## CuNbS3 (C2/m)
HSE results
theoretical band gap: 0.71 eV

## Ta2MoO8 (Cmm2)
B3LYP results
theoretical band gap: 2.78 eV

## BaCuSeF (P4/nmm)
DD-r²SCANH results
theoretical band gap: 2.91 eV
measured: band gap 3.0 eV (P4/nmm, 298 K, bulk, undoped)

## TiTcNiAl (F-43m), on the lattice of TiTcPtAl
mTASK results
theoretical band gap: 0.00 eV

## stumpflite (PtSb)
TM results
theoretical band gap: 0.00 eV
measured: band gap 0 eV (B8_1, a metal, no gap)

## TaWCo3Ni3 (Amm2, #38)
GGA-PBEsol results
theoretical band gap: 0.00 eV

## YSc2GaN4 (P1, #1), P1 chemical order, 54% hetero-pairs
r²SCAN results
theoretical band gap: 1.00 eV

## PtAuO2 (P2/m, #10), ε_[001] = -1%, uniaxial
HSE results
theoretical band gap: 0.00 eV

## Ca3NiO4 (R-3c)
GGA-PBEsol results
theoretical band gap: 0.53 eV

## ordered Ge1.5Si1.5N4 (R3, #146), -0.75% biaxial strain parallel to (0001)
HSE results
theoretical band gap: 4.76 eV

## MnCo3Pd (Imm2, #44), (010) biaxial strain, ε∥ = -3.6%, ε⊥ = 0
HSE results
theoretical band gap: 0.00 eV

## MgAl (C2/m), on the lattice of MgGa
HSE results
theoretical band gap: 0.00 eV
measured: unstrained MgAl (phase not stated): band gap 0 eV (metallic, no gap)